Calculated properties

compound	space group	case	theory	calculated widest gap in the density of states around EF [eV]	calculated highest occupied to lowest unoccupied eigenvalue gap [eV]
HgS4SeZn4	Cm	V_S^{×} (site 2 of 4), simulation box of 30 atoms	HSE06	1.794	1.794